Formula; Symmetry; Case; Method; Remark; Result
Ru2RhNiAl4; R-3m; neutral Rh-on-Ru antisite, 32-atom cell, from the pure elements; PET-OMat-S (machine-learned potential); -; formation enthalpy -0.7 eV
BaZrAl4SiGe3; Pm; -; RPBE; doubtful: it includes the strain energy of another functional's geometry; formation energy per atom -0.2 eV atom⁻¹